Formula	Case	Method	Remark	Binding energy of occupied level 14 counted down from the HOMO, degenerate levels counted once [eV]	Binding energy of occupied level 15 counted down from the HOMO, degenerate levels counted once [eV]
gaseous SnH3(NHtBu)	name: (tert-butylamido)trihydridotin	G0W0@ωB97X-D3(BJ)//ωB97X-D3(BJ)	not checked against measurements	23.9	27.1